Formula & Functional & Remark & Result \\
\hline
AlGaN (68.75% Al)/aluminum nitride heterojunction on a (0001) AlN substrate & HSE06 + SOC & this method failed a lab check: barrier for holes & valence band offset of the first layer with respect to the second layer 0.279 eV \\
monoclinic niobium pentoxide (100)/trigonal gallium phosphate (10-10) heterostructure & r2SCAN+rVV10 with HSE06 band edges & - & valence band offset of the film with respect to the substrate 2.44 eV; conduction band offset of the film with respect to the substrate -0.168 eV \\